compound, symmetry, case, theory, remark, 300 K Seebeck coefficient when doped to 1e+18 carriers per cubic centimeter [μV/K], 300 K Seebeck coefficient when doped to 1e+19 carriers per cubic centimeter [μV/K], 300 K Seebeck coefficient when doped to 1e+20 carriers per cubic centimeter [μV/K], 300 K Seebeck coefficient when doped to 1e+21 carriers per cubic centimeter [μV/K]
GaS2, P-1, electrons, HSE06 + spin-orbit coupling, -, -443, -254, -124, -38
BeSnAsP, I212121, holes, r2SCAN + spin-orbit coupling, "The undoped crystal's own electrons and holes change the coefficient by 10 μV/K or more up to 10¹⁸ per cm³ at 900 K, and the second set's often at heavier doping and lower temperature too. Those values hang on the gap, and on giving electrons and holes the same relaxation time. r2SCAN usually makes a gap too narrow. HSE06 gives these bands a gap of 1.33 eV", 357, 193, 99, 38
ScIrGe, Pnma, hole-type charge carriers, HSE06 + spin-orbit coupling, -, 17, 19, 40, 38
Cs2TiCl6, Fm-3m, holes, HSE06 + spin-orbit coupling, -, 739, 540, 344, 157